SrSnF4 in P4/nmm
functional: the Bethe-Salpeter equation (on r2SCAN's bands)
BSE binding energy of the lowest singlet exciton: 0.976 eV
energy offset ΔE of the lowest optically bright exciton from the lowest singlet state: 0.000 meV
first bright exciton's total oscillator strength: 7.54 per nm³
oscillator strength of the first bright exciton along its strongest polarization direction: 11.3 per nm³
energy of the lowest singlet exciton relative to the lowest triplet: 611.7 meV